Zr₆NO (space group P3̄1c), point defect B_{O}, 1 in 4 by r2SCAN+D3(BJ)-ATM => density of states within about 0.4 eV of the Fermi energy 0.696 states/eV per atom
NbWMoSe₆ (space group Cm), point defect Bi_{Se} (site 3 of 6), 1 in 18 by rev-vdW-DF2 => density of states within about 0.4 eV of the Fermi energy 0.375 states/eV per atom
nickel monoboride (NiB) (space group Cmcm), point defect In_{Ni}, 1 in 12 by SOGGA => density of states within about 0.4 eV of the Fermi energy 0.390 states/eV per atom
Hf3ZrS7Te (space group P3m1), Se substituting for S (site 4 of 7), 1 in 28 by HISS => density of states within about 0.4 eV of the Fermi energy 0.111 states/eV per atom
D022 TaPd₃ (space group I4/mmm) by WC => density of states within about 0.4 eV of the Fermi energy 0.399 states/eV per atom
Cu3SbSe4 (space group I-42m), Co substituting for Sb, 1 in 4 by DFT (PBEsol) => density of states within about 0.4 eV of the Fermi energy 0.472 states/eV per atom, spin polarisation near the Fermi level -0.63 %, net μ_spin per cell 0.909 μ_B, highest spin magnetic moment among all atomic sites 0.927 μ_B
hcp Fe (space group P63/mmc) by WC => density of states within about 0.4 eV of the Fermi energy 1.270 states/eV per atom
MnAl2Ga (space group P42/mnm) by DFT-LDA => density of states within about 0.4 eV of the Fermi energy 0.543 states/eV per atom, spin polarisation near the Fermi level 11.85 %, highest spin magnetic moment among all atomic sites 0.567 μ_B
triiron silicide (Fe₃Si) (space group P4/mmm), point defect Fe_{Si} (q = 0), 32-atom cell by DFT (PBEsol) => density of states within about 0.4 eV of the Fermi energy 0.888 states/eV per atom, spin polarisation near the Fermi level 17.49 %, net μ_spin per cell 35.96 μ_B, highest spin magnetic moment among all atomic sites 2.499 μ_B
YPtSn (space group P31m), La substituting for Y, 1 in 9 by HSE06 hybrid DFT => density of states within about 0.4 eV of the Fermi energy 0.258 states/eV per atom
Pd₃AgZn (space group C2/m), point defect Cd_{Ag}, 1 in 6 by r2SCAN meta-GGA => density of states within about 0.4 eV of the Fermi energy 0.372 states/eV per atom
Ba₄GaO (space group Pmn2₁), point defect V_{Ba} (q = 0) (13-fold site), 24-atom cell by HSEsol (remark: doubtful: a label or description may not fit the structure that was computed) => density of states within about 0.4 eV of the Fermi energy 0.748 states/eV per atom
MgY₂Cu₂ (space group P4/mbm) by HSE06 hybrid DFT => density of states within about 0.4 eV of the Fermi energy 0.744 states/eV per atom
Sr3Ta2TiO9 (space group P-3m1), neutral O vacancy (next to 1 Ta and 1 Ti), 30-atom cell by DFT (PBEsol) => density of states within about 0.4 eV of the Fermi energy 0.296 states/eV per atom
URhGa₅ (space group P4/mmm), point defect Ta_{U}, 1 in 4 by DFT (PBEsol) (remark: doubtful) => density of states within about 0.4 eV of the Fermi energy 0.698 states/eV per atom, spin polarisation near the Fermi level 1.75 %, net μ_spin per cell 2.32 μ_B, highest spin magnetic moment among all atomic sites 1.651 μ_B
Cr₂AgSe₄ (space group I4₁/amd) by OFR2 => density of states within about 0.4 eV of the Fermi energy 0.377 states/eV per atom, spin polarisation near the Fermi level 54.24 %, highest spin magnetic moment among all atomic sites 2.915 μ_B
Au₂Ag₃ (space group I4/mmm), point defect Pt_{Ag} (next to 4 Ag and 8 Au), 1 in 15 by vdW-DF3-opt1 => density of states within about 0.4 eV of the Fermi energy 0.270 states/eV per atom
BaMnGa2Ge (space group P2/m), As substituting for Ge, 1 in 6 by r2SCAN meta-GGA => density of states within about 0.4 eV of the Fermi energy 0.406 states/eV per atom
Ba3Mg4La (space group P4/mmm) by r2SCAN meta-GGA => density of states within about 0.4 eV of the Fermi energy 0.937 states/eV per atom
TaW₂Mo (space group Pmmm), point defect V_{W} (q = 0) (next to 4 Mo and 4 W), 32-atom cell by BEEF-vdW => density of states within about 0.4 eV of the Fermi energy 0.608 states/eV per atom
Pt₄Pd₄Bi (space group I4/mmm), point defect Hᵢ (q = 0), 27-atom cell by mTASK => density of states within about 0.4 eV of the Fermi energy 0.834 states/eV per atom
Hf2Zr2Al2C5 (space group Cm), Si substituting for Al (4-fold site), 1 in 6 by DFT (PBEsol) => density of states within about 0.4 eV of the Fermi energy 0.264 states/eV per atom
Mg₈HfZr₃Pb₄ (space group I4/mmm) by r2SCAN meta-GGA => density of states within about 0.4 eV of the Fermi energy 0.450 states/eV per atom, enthalpy of mixing ΔH_mix from the P4/mmm end members Mg₂HfPb and Mg₂ZrPb -0.573 meV atom⁻¹
Rh3Cu4 (space group I4/mmm), Ag substituting for Rh (next to 8 Cu and 4 Rh), 16.7% Ag by r2SCAN+SOC => density of states within about 0.4 eV of the Fermi energy 0.734 states/eV per atom